When the (001) face of YZrGa₄ (I4̄m2) is calculated with r²SCAN, the surface energy σ is 0.73 J/m2. We ran r²SCAN on the (101̄1) face of Mg₆Zn₇GaTe₇Se₇ (R3) and found that its surface energy σ is 0.47 J/m2. When the (001) face of Ta₄Re₃Pd (P4/mmm) is calculated with r²SCAN, the surface energy σ is 2.98 J/m2. We ran r²SCAN on the (001) face of Cs₃Sc₈S₁₂ (P2/m) and found that its surface energy σ is 0.27 J/m2.